HSE gives the (100) orthorhombic CrV$_{5}$ surface (Cmmm) (d$_{slab}$ = 4.1 Å) an electronic density of states near the Fermi level (within about 0.2 eV) of 1.052 states/eV per atom.

r2SCAN+SOC gives the (100) tetragonal In$_{2}$PdPtBa surface (P4/nmm) (d$_{slab}$ = 7.1 Å) (remark: doubtful: the cells may differ in a second way, such as a distortion that only some of them made, so their differences needn't come from the stated change) an electronic density of states near the Fermi level (within about 0.2 eV) of 0.431 states/eV per atom.

r²SCAN gives Y3RhPd2InSn2 (Amm2) an electronic density of states near the Fermi level (within about 0.2 eV) of 0.477 states/eV per atom.

GGA-PBEsol gives Pd7InSb2 (I4/mmm) an electronic density of states near the Fermi level (within about 0.2 eV) of 0.312 states/eV per atom, an arithmetic mean of the Voigt and Reuss shear moduli of 46.81 GPa, a modulus of elasticity (Hill average) of 127.3 GPa, an elastic stiffness coefficient c$_{11}$ of 181.3 GPa, an elastic stiffness coefficient c$_{12}$ of 137.1 GPa and an elastic stiffness coefficient c$_{13}$ of 132.0 GPa.

r²SCAN predicts that the (11-20) rhombohedral Al$_{7}$Ag surface (R-3m) (d$_{slab}$ = 7.2 Å) has an electronic density of states near the Fermi level (within about 0.2 eV) of 0.354 states/eV per atom.

GGA-PBEsol gives the (10-11) trigonal AlCu$_{4}$ surface (P-3m1) (d$_{slab}$ = 9.0 Å) an electronic density of states near the Fermi level (within about 0.2 eV) of 0.378 states/eV per atom.

GGA-PBEsol gives trigonal AlGa$_{2}$Ni$_{3}$ (P-3m1) an electronic density of states near the Fermi level (within about 0.2 eV) of 0.433 states/eV per atom.

LDA gives the (100) tetragonal CoRh$_{2}$Sb surface (d$_{slab}$ = 7.9 Å) an electronic density of states near the Fermi level (within about 0.2 eV) of 1.540 states/eV per atom, an electron spin polarization in an energy window around E$_{F}$ of -49.44 % and a largest atomic spin magnetic moment of 1.817 μB.